hybrid DFT (HSE06) run on monoclinic zirconium oxide, Mg substituting for Zr (MgZr), charge -1, spin 1/2, about C1 symmetry, nucleus: Zr with 7 O at 2.03 to 2.25 Å, 2.2 Å from the atom with the most spin (remark: this charge is never the stable one; the isotropic part is numerically unsure by about 3 MHz; the isotropic part lacks core polarization) finished: isotropic ⁹¹Zr HFCC = 12.0 MHz
hybrid DFT (HSE06) run on ordered Hf0.5Zr0.5O2 [#7], N substituting for O (NO), polar orthorhombic phase, Hf and Zr in alternate (001) planes, charge 0, spin 1/2, on the O site with 2 Hf and 1 Zr at a mean 2.11 Å, about C1 symmetry, nucleus: Zr with 6 O at 2.04 to 2.29 Å and 1 N at 2.20 Å, 2.2 Å from the atom with the most spin (remark: this charge is never the stable one; the isotropic part is numerically unsure by about 3 MHz; the isotropic part lacks core polarization) finished: isotropic ⁹¹Zr HFCC = 10.8 MHz